Relaxed structures from a DFT study of interstitial Mo at the 90° Shockley partial in Si (Fd-3m)

They can include metastable forms and reference structures, such as a clean host or a free molecule. Learned potentials proposed many of the starting structures, and made any amorphous part.

The defect in the dipole's cell (MoSi576, charge +2), relaxed in r2SCAN:
577
Lattice="18.8433 -18.9121 -0.0004 21.0148 18.9121 -0.0003 0 0 15.3992" pbc="T T T"
Si 16.441 -12.996 0.041
Si 23.077 -12.99 0.046
Si 18.659 -12.207 0.038
Si 25.252 -12.155 0.038
Si 11.923 -9.851 0.028
Si 7.478 -6.655 0.049
Si 9.707 -5.79 0.045
Si 30.689 3.414 0.048
Si 30.702 5.821 0.022
Si 32.944 6.66 0.042
Si 26.253 9.064 0.001
Si 28.493 9.858 0.027
Si 15.178 12.151 0.032
Si 21.758 12.211 0.037
Si 17.35 12.991 0.038
Si 23.973 12.999 0.047
Si 20.999 -16.152 0.1
Si 16.537 -15.357 0.081
Si 9.698 -3.374 0.067
Si 31.845 -3.051 0.102
Si 5.072 -2.748 0.107
Si 35.337 2.739 0.096
Si 8.643 2.895 0.131
Si 4.336 3.567 0.102
Si 17.25 15.344 0.09
Si 23.873 15.36 0.09
Si 19.426 16.157 0.096
Si 37.942 -0.398 0.177
Si 2.479 0.402 0.189
Si 35.681 0.39 0.239
Si 4.736 -0.393 0.259
Si 9.089 0.617 0.532
Si 31.34 -0.88 0.67
Si 11.359 0.624 1.423
Si 29.045 -0.516 1.622
Si 15.744 -0.399 1.691
Si 24.667 0.418 1.731
Si 26.449 -3.569 1.82
Si 13.151 -3.477 1.823
Si 19.906 -3.542 1.83
Si 28.656 -2.843 1.782
Si 15.451 -2.746 1.82
Si 22.144 -2.735 1.823
Si 22.41 -0.383 1.769
Si 18.007 0.387 1.756
Si 18.284 2.737 1.815
Si 24.955 2.767 1.839
Si 11.772 2.907 1.783
Si 20.517 3.546 1.83
Si 13.986 3.592 1.801
Si 14.05 5.932 1.843
Si 15.285 -9.847 1.926
Si 21.944 -9.841 1.919
Si 28.517 -9.797 1.867
Si 17.518 -9.061 1.916
Si 24.142 -9.032 1.91
Si 30.736 -6.785 1.865
Si 17.558 -6.695 1.875
Si 24.168 -6.685 1.872
Si 13.085 -5.858 1.877
Si 19.792 -5.904 1.868
Si 26.375 -5.912 1.85
Si 27.236 3.534 1.89
Si 20.63 5.907 1.869
Si 27.317 5.899 1.904
Si 16.259 6.691 1.864
Si 22.86 6.702 1.879
Si 9.682 6.799 1.861
Si 16.285 9.034 1.905
Si 22.9 9.066 1.918
Si 11.902 9.809 1.867
Si 18.481 9.846 1.916
Si 25.129 9.852 1.93
Si 17.681 -16.146 2.015
Si 19.883 -15.352 2.015
Si 13.071 -13.034 1.974
Si 19.776 -12.994 1.969
Si 15.302 -12.222 1.961
Si 21.978 -12.199 1.963
Si 10.812 -9.027 1.955
Si 10.828 -6.622 1.958
Si 32.934 -6.027 1.977
Si 6.322 -5.886 1.979
Si 6.249 -3.514 2.018
Si 35.003 -2.775 2.028
Si 8.471 -2.65 2.028
Si 31.925 2.621 1.996
Si 5.434 2.768 2.037
Si 34.155 3.499 2.001
Si 7.565 3.66 2.042
Si 7.502 5.992 1.97
Si 29.584 6.629 1.957
Si 29.608 9.036 1.952
Si 18.447 12.202 1.96
Si 25.11 12.223 1.966
Si 20.645 12.999 1.968
Si 20.538 15.357 2.013
Si 22.737 16.152 2.022
Si 32.891 -3.706 2.057
Si 1.407 -0.4 2.106
Si 39.011 0.406 2.098
Si 34.62 -0.43 2.182
Si 5.807 0.421 2.205
Si 8.086 -0.314 2.391
Si 32.319 0.271 2.398
Si 12.374 -0.308 3.418
Si 27.986 0.343 3.547
Si 25.718 -0.389 3.645
Si 14.669 0.401 3.593
Si 29.64 -3.73 3.734
Si 25.424 -2.737 3.738
Si 12.028 -2.65 3.74
Si 19.083 -0.403 3.69
Si 21.335 0.408 3.701
Si 14.994 2.746 3.72
Si 17.218 3.527 3.743
Si 10.768 3.755 3.733
Si 18.632 -9.843 3.846
Si 25.222 -9.822 3.84
Si 14.164 -9.052 3.846
Si 20.848 -9.051 3.838
Si 27.421 -9.046 3.794
Si 14.197 -6.67 3.807
Si 20.883 -6.69 3.799
Si 27.424 -6.725 3.778
Si 29.641 -6.039 3.774
Si 16.451 -5.906 3.795
Si 23.097 -5.886 3.792
Si 16.555 -3.541 3.751
Si 23.205 -3.529 3.756
Si 18.817 -2.756 3.752
Si 28.374 2.677 3.78
Si 21.598 2.761 3.757
Si 23.852 3.554 3.766
Si 17.325 5.883 3.784
Si 23.963 5.918 3.803
Si 10.773 6.06 3.775
Si 12.994 6.736 3.772
Si 19.537 6.691 3.797
Si 26.21 6.703 3.828
Si 12.999 9.057 3.794
Si 19.575 9.052 3.836
Si 15.206 9.808 3.839
Si 21.788 9.848 3.847
Si 21 -16.151 3.948
Si 16.542 -15.354 3.93
Si 16.444 -12.992 3.892
Si 23.076 -12.991 3.895
Si 18.661 -12.206 3.887
Si 25.252 -12.157 3.888
Si 11.926 -9.852 3.878
Si 7.478 -6.653 3.898
Si 9.708 -5.788 3.895
Si 9.699 -3.373 3.917
Si 35.34 2.747 3.943
Si 30.71 3.371 3.894
Si 30.712 5.79 3.884
Si 32.941 6.659 3.894
Si 26.25 9.076 3.858
Si 28.493 9.86 3.878
Si 15.183 12.138 3.893
Si 21.76 12.21 3.886
Si 17.351 12.991 3.891
Si 23.975 12.999 3.895
Si 17.252 15.346 3.947
Si 23.876 15.36 3.938
Si 19.429 16.156 3.946
Si 31.778 -2.893 3.96
Si 5.074 -2.748 3.955
Si 37.943 -0.399 4.028
Si 2.485 0.403 4.033
Si 8.641 2.894 3.981
Si 4.338 3.567 3.951
Si 4.74 -0.393 4.106
Si 35.68 0.391 4.088
Si 31.315 -0.619 4.378
Si 9.087 0.617 4.382
Si 29.06 -0.605 5.348
Si 11.357 0.624 5.272
Si 15.747 -0.399 5.544
Si 22.406 -0.383 5.627
Si 18.01 0.387 5.612
Si 24.657 0.414 5.585
Si 11.77 2.906 5.633
Si 28.517 -9.796 5.718
Si 30.735 -6.781 5.711
Si 17.559 -6.692 5.726
Si 24.165 -6.69 5.722
Si 13.086 -5.857 5.728
Si 19.792 -5.902 5.72
Si 26.372 -5.92 5.7
Si 26.436 -3.581 5.67
Si 13.152 -3.476 5.674
Si 19.905 -3.541 5.683
Si 28.651 -2.894 5.651
Si 15.453 -2.746 5.671
Si 22.139 -2.735 5.678
Si 18.282 2.737 5.669
Si 24.96 2.76 5.683
Si 20.513 3.546 5.684
Si 27.255 3.504 5.7
Si 13.984 3.593 5.652
Si 14.048 5.933 5.695
Si 20.628 5.907 5.72
Si 27.328 5.881 5.74
Si 16.26 6.682 5.713
Si 22.858 6.703 5.731
Si 9.682 6.799 5.712
Si 11.902 9.813 5.715
Si 13.084 -13.019 5.823
Si 19.778 -12.992 5.819
Si 15.311 -12.212 5.812
Si 21.978 -12.199 5.813
Si 15.29 -9.839 5.776
Si 21.943 -9.842 5.769
Si 17.522 -9.057 5.767
Si 10.813 -9.025 5.804
Si 24.14 -9.036 5.76
Si 10.829 -6.621 5.808
Si 32.923 -5.993 5.806
Si 6.322 -5.883 5.828
Si 31.949 2.652 5.85
Si 7.502 5.992 5.821
Si 29.59 6.632 5.798
Si 16.29 9.022 5.753
Si 29.609 9.037 5.801
Si 22.899 9.067 5.769
Si 18.482 9.843 5.765
Si 25.126 9.86 5.784
Si 18.452 12.2 5.807
Si 25.108 12.228 5.818
Si 20.649 12.998 5.816
Si 17.685 -16.143 5.864
Si 19.887 -15.35 5.864
Si 32.862 -3.661 5.867
Si 6.248 -3.512 5.868
Si 34.993 -2.765 5.874
Si 8.47 -2.649 5.878
Si 1.418 -0.4 5.95
Si 39.029 0.41 5.938
Si 5.431 2.768 5.889
Si 34.172 3.519 5.857
Si 7.563 3.66 5.893
Si 20.546 15.356 5.86
Si 22.743 16.152 5.87
Si 34.622 -0.417 6.039
Si 5.804 0.421 6.057
Si 8.084 -0.313 6.242
Si 32.339 0.316 6.211
Si 12.372 -0.309 7.267
Si 28.059 0.322 7.341
Si 14.665 0.4 7.442
Si 19.09 -0.402 7.547
Si 25.764 -0.387 7.472
Si 27.421 -9.045 7.645
Si 20.887 -6.686 7.65
Si 27.426 -6.724 7.63
Si 29.647 -6.047 7.629
Si 16.453 -5.904 7.647
Si 23.102 -5.882 7.642
Si 29.654 -3.743 7.6
Si 16.557 -3.54 7.604
Si 23.212 -3.524 7.606
Si 18.82 -2.755 7.606
Si 12.027 -2.65 7.59
Si 25.434 -2.732 7.588
Si 21.345 0.406 7.562
Si 14.991 2.745 7.569
Si 28.389 2.67 7.605
Si 21.605 2.76 7.606
Si 17.213 3.527 7.595
Si 23.861 3.553 7.611
Si 10.768 3.756 7.583
Si 17.324 5.883 7.636
Si 10.773 6.061 7.626
Si 12.992 6.743 7.624
Si 19.535 6.693 7.647
Si 12.996 9.066 7.646
Si 16.45 -12.986 7.743
Si 23.075 -12.991 7.746
Si 18.666 -12.202 7.738
Si 25.251 -12.157 7.739
Si 11.928 -9.847 7.727
Si 18.635 -9.839 7.697
Si 25.223 -9.822 7.691
Si 14.167 -9.049 7.697
Si 20.851 -9.047 7.689
Si 14.199 -6.668 7.658
Si 7.476 -6.65 7.746
Si 9.708 -5.788 7.744
Si 30.72 3.391 7.733
Si 30.713 5.805 7.731
Si 23.966 5.917 7.651
Si 26.216 6.692 7.665
Si 32.945 6.667 7.742
Si 19.574 9.053 7.687
Si 26.252 9.07 7.701
Si 15.206 9.81 7.674
Si 21.787 9.85 7.697
Si 28.492 9.867 7.723
Si 15.184 12.139 7.712
Si 21.76 12.212 7.738
Si 17.353 12.99 7.734
Si 23.973 13.003 7.748
Si 20.995 -16.152 7.801
Si 16.553 -15.348 7.783
Si 9.698 -3.373 7.767
Si 31.791 -2.899 7.802
Si 5.074 -2.747 7.806
Si 35.356 2.758 7.793
Si 8.642 2.895 7.831
Si 4.334 3.566 7.803
Si 17.258 15.345 7.781
Si 23.875 15.363 7.791
Si 19.435 16.157 7.788
Si 37.971 -0.395 7.866
Si 2.479 0.403 7.888
Si 35.728 0.406 7.916
Si 4.737 -0.392 7.959
Si 31.334 -0.62 8.169
Si 9.087 0.618 8.233
Si 11.357 0.624 9.123
Si 29.096 -0.586 9.197
Si 15.742 -0.399 9.392
Si 24.722 0.407 9.437
Si 26.453 -3.568 9.52
Si 13.15 -3.476 9.524
Si 19.915 -3.538 9.535
Si 28.669 -2.874 9.504
Si 15.45 -2.745 9.52
Si 22.154 -2.732 9.532
Si 22.447 -0.382 9.477
Si 18.003 0.388 9.459
Si 18.28 2.738 9.517
Si 24.972 2.758 9.526
Si 11.77 2.907 9.483
Si 20.511 3.547 9.528
Si 27.262 3.502 9.531
Si 13.984 3.593 9.501
Si 14.048 5.933 9.543
Si 15.292 -9.836 9.626
Si 21.945 -9.84 9.62
Si 28.518 -9.794 9.569
Si 17.524 -9.054 9.617
Si 24.143 -9.031 9.611
Si 30.734 -6.769 9.574
Si 17.563 -6.689 9.577
Si 24.172 -6.684 9.572
Si 32.938 -6.026 9.637
Si 13.085 -5.857 9.578
Si 19.797 -5.899 9.571
Si 26.378 -5.91 9.551
Si 20.628 5.908 9.569
Si 27.33 5.879 9.58
Si 16.258 6.69 9.563
Si 22.858 6.704 9.577
Si 29.585 6.65 9.637
Si 9.682 6.801 9.562
Si 16.286 9.033 9.6
Si 29.605 9.048 9.646
Si 22.899 9.067 9.618
Si 11.9 9.822 9.572
Si 18.481 9.846 9.614
Si 25.129 9.854 9.63
Si 17.677 -16.143 9.723
Si 19.881 -15.351 9.72
Si 13.088 -13.013 9.671
Si 19.777 -12.992 9.671
Si 15.314 -12.208 9.662
Si 21.978 -12.198 9.665
Si 10.813 -9.024 9.653
Si 10.828 -6.621 9.658
Si 6.322 -5.885 9.679
Si 32.901 -3.709 9.676
Si 6.248 -3.513 9.719
Si 35.011 -2.771 9.709
Si 8.47 -2.65 9.728
Si 31.956 2.666 9.676
Si 5.432 2.768 9.738
Si 34.175 3.527 9.704
Si 7.564 3.661 9.743
Si 7.502 5.994 9.671
Si 18.448 12.202 9.656
Si 25.109 12.224 9.667
Si 20.646 13 9.667
Si 20.54 15.359 9.711
Si 22.739 16.154 9.722
Si 1.409 -0.398 9.808
Si 34.677 -0.417 9.846
Si 39.016 0.41 9.799
Si 32.429 0.335 9.938
Si 5.804 0.421 9.908
Si 8.084 -0.314 10.092
Si 12.372 -0.308 11.118
Si 25.836 -0.382 11.339
Si 28.163 0.333 11.255
Si 14.665 0.402 11.292
Si 12.026 -2.65 11.44
Si 25.462 -2.721 11.446
Si 19.087 -0.403 11.388
Si 21.342 0.406 11.392
Si 14.993 2.746 11.419
Si 28.387 2.686 11.441
Si 21.599 2.76 11.448
Si 17.215 3.531 11.444
Si 23.852 3.553 11.446
Si 10.768 3.755 11.433
Si 18.635 -9.841 11.548
Si 25.227 -9.816 11.541
Si 14.166 -9.05 11.546
Si 20.852 -9.046 11.54
Si 27.425 -9.038 11.495
Si 14.198 -6.669 11.507
Si 20.893 -6.684 11.501
Si 27.433 -6.715 11.481
Si 29.642 -6.006 11.49
Si 16.452 -5.905 11.496
Si 23.11 -5.876 11.493
Si 29.661 -3.689 11.472
Si 16.555 -3.541 11.451
Si 23.233 -3.518 11.459
Si 18.816 -2.755 11.451
Si 30.699 3.42 11.54
Si 17.323 5.888 11.485
Si 23.965 5.916 11.497
Si 10.774 6.06 11.475
Si 12.993 6.739 11.473
Si 19.536 6.694 11.497
Si 26.216 6.687 11.509
Si 12.998 9.061 11.494
Si 19.573 9.054 11.536
Si 26.252 9.066 11.55
Si 15.205 9.813 11.529
Si 21.787 9.85 11.547
Si 16.529 -15.355 11.642
Si 16.444 -12.993 11.594
Si 23.078 -12.988 11.596
Si 18.662 -12.204 11.589
Si 25.253 -12.153 11.589
Si 11.928 -9.849 11.577
Si 7.476 -6.653 11.598
Si 9.707 -5.789 11.595
Si 9.698 -3.374 11.617
Si 31.845 -2.959 11.595
Si 30.71 5.822 11.56
Si 32.944 6.666 11.59
Si 28.492 9.862 11.575
Si 15.182 12.143 11.569
Si 21.758 12.212 11.587
Si 17.351 12.993 11.586
Si 23.973 13 11.597
Si 17.253 15.348 11.633
Si 23.873 15.36 11.64
Si 19.43 16.16 11.643
Si 21 -16.15 11.651
Si 5.072 -2.748 11.657
Si 37.943 -0.394 11.73
Si 2.481 0.404 11.74
Si 35.322 2.747 11.656
Si 8.641 2.894 11.681
Si 4.338 3.569 11.653
Si 31.481 -0.682 11.816
Si 4.737 -0.393 11.809
Si 35.682 0.395 11.786
Si 9.087 0.617 12.083
Si 11.357 0.624 12.973
Si 29.433 -0.402 13.099
Si 15.745 -0.399 13.24
Si 24.681 0.414 13.242
Si 22.419 -0.384 13.312
Si 18.008 0.389 13.305
Si 11.771 2.907 13.332
Si 28.518 -9.795 13.417
Si 30.733 -6.776 13.414
Si 17.557 -6.696 13.425
Si 24.194 -6.662 13.422
Si 13.084 -5.858 13.427
Si 19.791 -5.904 13.418
Si 26.407 -5.872 13.4
Si 13.15 -3.477 13.373
Si 19.906 -3.543 13.379
Si 26.533 -3.517 13.368
Si 15.45 -2.745 13.369
Si 22.142 -2.735 13.371
Si 28.747 -2.707 13.379
Si 31.864 2.614 13.449
Si 18.284 2.739 13.366
Si 24.949 2.761 13.365
Si 20.517 3.547 13.378
Si 27.233 3.494 13.362
Si 13.985 3.593 13.351
Si 14.049 5.932 13.393
Si 20.63 5.907 13.418
Si 27.32 5.872 13.431
Si 16.258 6.692 13.414
Si 22.86 6.702 13.427
Si 9.683 6.8 13.411
Si 11.901 9.816 13.417
Si 13.064 -13.046 13.522
Si 19.78 -12.989 13.52
Si 15.297 -12.228 13.511
Si 21.982 -12.192 13.514
Si 15.282 -9.851 13.476
Si 21.953 -9.831 13.469
Si 17.516 -9.063 13.466
Si 10.811 -9.028 13.503
Si 24.153 -9.016 13.46
Si 10.827 -6.623 13.507
Si 32.933 -6.02 13.499
Si 6.322 -5.886 13.529
Si 32.902 -3.697 13.527
Si 7.503 5.993 13.52
Si 29.579 6.632 13.479
Si 16.285 9.035 13.454
Si 29.605 9.037 13.5
Si 22.899 9.066 13.467
Si 18.481 9.846 13.465
Si 25.129 9.852 13.479
Si 18.447 12.202 13.507
Si 25.109 12.223 13.516
Si 20.645 13 13.517
Si 17.683 -16.143 13.567
Si 19.885 -15.349 13.566
Si 6.248 -3.514 13.569
Si 35.009 -2.762 13.569
Si 8.469 -2.65 13.578
Si 39.015 0.408 13.649
Si 5.433 2.768 13.588
Si 34.114 3.48 13.579
Si 7.564 3.661 13.593
Si 20.537 15.358 13.562
Si 22.737 16.152 13.572
Si 1.408 -0.4 13.656
Si 34.608 -0.418 13.739
Si 32.314 0.275 13.721
Si 5.804 0.42 13.758
Si 8.084 -0.314 13.942
Si 12.373 -0.309 14.967
Si 14.667 0.401 15.141
Mo 30.282 0.956 15.094
Si 19.086 -0.403 15.237
Si 25.69 -0.42 15.165
Si 21.34 0.408 15.243
Si 27.901 0.394 15.204
Si 27.421 -9.045 15.343
Si 20.885 -6.691 15.347
Si 27.425 -6.723 15.328
Si 29.64 -6.041 15.331
Si 16.451 -5.906 15.345
Si 23.1 -5.888 15.339
Si 29.652 -3.731 15.289
Si 16.555 -3.542 15.3
Si 23.205 -3.533 15.298
Si 18.817 -2.755 15.3
Si 25.434 -2.763 15.276
Si 12.027 -2.65 15.29
Si 14.994 2.745 15.268
Si 28.273 2.748 15.338
Si 21.606 2.76 15.302
Si 17.216 3.53 15.293
Si 23.864 3.553 15.306
Si 10.769 3.756 15.283
Si 17.324 5.887 15.335
Si 23.966 5.916 15.349
Si 10.774 6.061 15.325
Si 12.995 6.738 15.321
Si 19.537 6.693 15.346
Si 12.998 9.06 15.343
Si 18.632 -9.845 15.396
Si 25.223 -9.82 15.389
Si 14.163 -9.054 15.396
Si 20.848 -9.051 15.387
Si 14.197 -6.672 15.356
Si 26.217 6.685 15.365
Si 19.574 9.054 15.386
Si 15.203 9.819 15.383
Si 21.788 9.849 15.396
